Within r2SCAN+rVV10, against HSE06's band edges, the Cl_{i} defect in rhombohedral BiSb3Te6 (R-3m) is found to have an E_C − E_D of 0.42 eV, an energy of the defect's acceptor level (E_VBM = 0) of 0.11 eV and a depth of the deepest CTL from the closest band edge of 0.11 eV. Within a hydrogen-like model (on r2SCAN's band mass), the Li_{i} defect in hexagonal InAlO3 (P6_3/mmc) (remark: a hydrogen-like estimate) is found to have an E_C − E_D of 0.04 eV and a depth of the deepest CTL from the closest band edge of 0.04 eV. The Br_{i} defect in tetragonal Ga4SnSb2Te (I-42m) was studied in r2SCAN+rVV10, against HSE06's band edges, where its E_C − E_D equals 0.02 eV, its energy of the defect's acceptor level (E_VBM = 0) equals 0.77 eV and its depth of the deepest CTL from the closest band edge equals 0.02 eV. Within r2SCAN+rVV10, against HSE06's band edges, the Ni_{i} defect in monoclinic Sb2AsS2 (C2/m) is found to have an E_C − E_D of 0.44 eV and a depth of the deepest CTL from the closest band edge of 0.20 eV. Within r2SCAN+rVV10, against HSE06's band edges, the Bi_{Se} defect in orthorhombic Cd4Se3S (Pmn2_1) is found to have an E_C − E_D of 1.09 eV, an energy of the defect's acceptor level (E_VBM = 0) of 1.16 eV, a depth of the deepest CTL from the closest band edge of 0.64 eV, a defect emission peak energy of 0.85 eV and a classical capture barrier of 0.61 eV. Within r2SCAN, against HSE06's band edges, the Co_{i} defect in orthorhombic SrMg2O3 (Immm) is found to have an E_C − E_D of 1.63 eV, a depth of the deepest CTL from the closest band edge of 1.63 eV and an energy of the defect's acceptor level (E_VBM = 0) of 4.73 eV. The Fe_{Ge} defect in tetragonal Ca2Ge7O16 (P-4b2) was studied in r2SCAN, against HSE06's band edges, where its E_C − E_D equals 3.45 eV, its energy of the defect's acceptor level (E_VBM = 0) equals 2.70 eV and its depth of the deepest CTL from the closest band edge equals 2.36 eV. A vanadium-on-Hf substitution in triclinic Hf7SiO16 (P1) was studied in r2SCAN, against HSE06's band edges, where its E_C − E_D equals 3.87 eV, its energy of the defect's acceptor level (E_VBM = 0) equals 3.04 eV and its depth of the deepest CTL from the closest band edge equals 3.04 eV. Within r2SCAN, against HSE06's band edges, the Bi_{Hf} defect in tetragonal HfZrO4 (P-4m2) is found to have an E_C − E_D of 3.91 eV, an energy of the defect's acceptor level (E_VBM = 0) of 2.05 eV and a depth of the deepest CTL from the closest band edge of 2.05 eV. The H_{i} defect in β-Mg3As2 (P-3m1) was studied in r2SCAN, against HSE06's band edges, where its E_C − E_D equals 0.87 eV, its depth of the deepest CTL from the closest band edge equals 0.66 eV, its energy of the defect's acceptor level (E_VBM = 0) equals 0.66 eV and its H⁺ interstitial formation energy at the valence band edge equals 1.22 eV. The S_{V} defect in orthorhombic Bi24V2O41 (P222) was studied in r2SCAN, against HSE06's band edges, where its E_C − E_D equals 0.36 eV, its energy of the defect's acceptor level (E_VBM = 0) equals 2.44 eV and its depth of the deepest CTL from the closest band edge equals 0.36 eV. Within r2SCAN, against HSE06's band edges, the Fe_{Sb} defect in cubic La3Sb5O12 (I-43m) is found to have an E_C − E_D of 3.68 eV, an energy of the defect's acceptor level (E_VBM = 0) of 1.77 eV and a depth of the deepest CTL from the closest band edge of 1.77 eV. Pd on Ti's site in Ti2ON2 (P1) was studied in r2SCAN, against HSE06's band edges, where its E_C − E_D equals 0.86 eV, its energy of the defect's acceptor level (E_VBM = 0) equals 1.51 eV and its depth of the deepest CTL from the closest band edge equals 0.86 eV. Within a hydrogen-like model (on r2SCAN+rVV10's band mass), interstitial Ag in Ag2CdGeTe3Se (Cm) (remark: a hydrogen-like estimate) is found to have an E_C − E_D of 0.01 eV and a depth of the deepest CTL from the closest band edge of 0.01 eV. Within r2SCAN, against HSE06's band edges, the N_{i} defect in triclinic Bi7Ta3O18 (P1) is found to have an E_C − E_D of 2.24 eV, an energy of the defect's acceptor level (E_VBM = 0) of 1.67 eV and a depth of the deepest CTL from the closest band edge of 1.67 eV. Within r2SCAN, against HSE06's band edges, interstitial Co in Mg2SeS (P-4m2) is found to have an E_C − E_D of 0.52 eV and a depth of the deepest CTL from the closest band edge of 0.63 eV.